Calculated properties

According to B3LYP, Y₂InAl₂N₅ in R3m, rhombohedral has a calculated minimum direct band gap of 2.812 eV.
At the DFT (PBEsol) level, GaIn5N6 in P3m1 (-1.2% uniaxial strain along [0001]) shows a calculated energy gap of 0.00 eV.
Measurements on unstrained TiO2 (brookite, Pbca) find a band gap of 3.0 eV. At the HSE06 hybrid DFT level, brookite TiO₂ in Pbca, orthorhombic (biaxially strained by +3% in the (100) plane) shows a calculated energy gap of 4.00 eV.
According to DFT-LDA, WO2Cl in P4/mmm (+0.8% biaxial strain in the (001) plane) (remark: doubtful: the k-mesh, or the interpolation on it, may be too coarse) has a unit cell dimension c of 4.756 Å, a minimum distance from Cl to its nearest neighbors of 2.378 Å, a longest Cl–neighbour distance in the first coordination sphere of 2.378 Å and an out-of-plane strain ε⊥ for the (001) orientation of -0.263 %.
According to HSEsol, RbCeOSe in Pmm2, orthorhombic (biaxially strained by +3.6% in the (001) plane) has a magnetic moment per atom of 0.25 Bohr magnetons per atom.
At the r2SCAN meta-GGA level, ordered Sn₀.₁Ge₀.₁Si₀.₈ in R3m, rhombohedral shows a calculated energy gap of 0.16 eV.
According to DFT (PBEsol), Al2ScN3 in P3m1 has a static dielectric constant ε0 of 10.8.
Experimentally, MnTe (NiAs type, P63/mmc) has an ordered moment of 5 μB (for Mn). At the DFT-LDA level, rock-salt MnTe (remark: not the ground state) shows a mean density of states in a window of roughly ±0.2 eV centred on EF of 0.948 states/eV per atom, a mean carrier speed at the Fermi energy of 4.699 10⁵ m/s, a spin polarisation near the Fermi level of -48.40 % and a maximum atom-resolved spin moment of 3.559 μ_B.
At the PET-OMat-S (machine-learned potential) level, TaMoO₄ in I4₁md, tetragonal (remark: doubtful: it relaxed to a cell whose proportions differ from the given one's by over 8%) shows a softest optical mode frequency at q = 0 (negative if unstable) of 104.2 cm⁻¹.
According to r2SCAN meta-GGA, cubic KCdF₃ (under 12 GPa pressure) (remark: doubtful) has a hole effective mass (harmonic mean over directions) of 0.897 mₑ.
According to PET-OMat-S (machine-learned potential), ZnCo2Ge in Fm-3m has a volume of 11.8 Å3/atom.
At the DFT (PBEsol) level, Au₂PdSn₃ in R-3c, rhombohedral shows a theoretical density of 11.08 g/cm^3, a ⟨dNN⟩ of 2.766 Å, an a-axis lattice constant of 7.281 Å, a unit cell dimension c of 16.78 Å and a mean Pd-site bond distance (CN = 8) of 2.781 Å.
According to GW (G₀W₀@PBE), Ge₄SSe₂Te in Pm, monoclinic (-2.25% [010] uniaxial strain) has a calculated minimum direct band gap of 1.106 eV.
According to r²SCAN+D3(BJ), LiCH₃O₃ in Pna2₁, orthorhombic (remark: doubtful) has a hole effective mass (harmonic mean over directions) of 5.804 mₑ.
According to PET-MAD-S 1.6 (machine-learned potential), 15R-ZnS has a total energy with respect to the P63mc structure (form 1) of -0.94 meV per atom.
According to MACE-MPA-0 (machine-learned potential), VSi₄C₅ in Imm2, orthorhombic has a softest optical mode frequency at q = 0 (negative if unstable) of 161.3 cm⁻¹.
According to DFT (PBEsol), SrH₂ in Pnma, orthorhombic (keeping the BaH₂ lattice) has a static dielectric constant ε0 of 17.7.
At the HSE06@PBE level, ordered Sn₀.₅Si₀.₅O₂ in P-6m2, hexagonal (keeping the GeSiO₄ lattice) shows a calculated minimum direct band gap of 6.059 eV.
In the lab, Ni0.75Pt0.25 (alloy) at ambient pressure shows a saturation moment per atom of 0.44 μB. At the DFT (PBEsol) level, PtNi₃ in P2/m, monoclinic (under 8 GPa pressure) shows a magnetic moment per atom of 0.49 Bohr magnetons per atom.
According to DFT (PBEsol), PbGeC₂ in P-4m2, tetragonal has a volume of 14.8 Å3/atom.
According to SevenNet-0 (machine-learned potential), CoCu₃ in Cmmm, orthorhombic (+3% [100] uniaxial strain) has a volume of 11.7 Å3/atom.
According to r2SCAN meta-GGA, Ge₆O in P-31m, trigonal has a calculated energy gap of 0.00 eV.
At the vdW-DF-cx level, CaAuAs in P6₃/mmc, hexagonal (biaxially strained by +2% in the (10-10) plane) (remark: without LO-TO splitting) shows an ω_max(Γ) of 217 cm⁻¹.
According to PET-MAD-S 1.6 (machine-learned potential), Ag₂InSn in P3m1, trigonal (remark: without LO-TO splitting) has an ω_max(Γ) of 152 cm⁻¹.
According to DFT (PBEsol), simple cubic Si has a mean density of states in a window of roughly ±0.4 eV centred on EF of 0.434 states/eV per atom and a frequency of the highest optical mode at Γ in the computed cell of 265.0 cm⁻¹.
According to PBE+D3(BJ), NbMo₃S₃Se₂Te₃ in Pm, monoclinic (+1.5% [100] uniaxial strain) has a volume of 20.9 Å3/atom.
At the r²SCAN+rVV10 level, YPbPS in P4/mmm, tetragonal (remark: doubtful) shows a mean density of states in a window of roughly ±0.2 eV centred on EF of 0.044 states/eV per atom.
At the DFT (PBE) level, MnFeB₈ in P2/m, monoclinic shows a minimum distance from B to its nearest neighbors of 1.706 Å and a longest B–neighbour distance in the first coordination sphere of 2.143 Å.
At the DFT (PBE) level, ordered In₀.₅Ga₁.₅O₃ in Cm, monoclinic (biaxially strained by +2.4% in the (100) plane) (remark: doubtful) shows a hole effective mass (harmonic mean over directions) of 0.605 mₑ.
At the DFT (PBE) level, Hg₅Zn₃S₇Se in P3m1, trigonal (biaxially strained by -1.5% in the (11-20) plane) shows a volume of 24.5 Å3/atom.
According to DFT (PBE), RuCo₃Si₄ in R3, rhombohedral (biaxially strained by +1% in the (0001) plane) has an out-of-plane strain ε⊥ for the (0001) orientation of -0.778 %.
At the MACE-MPA-0 (machine-learned potential) level, CoCu in P6₃/mmc, hexagonal (+1.5% equibiaxial strain in (0001), other strain components zero) shows a strain energy of 7.097 meV per atom and an avg. in-plane stress (+ = tension) of 6.325 GPa.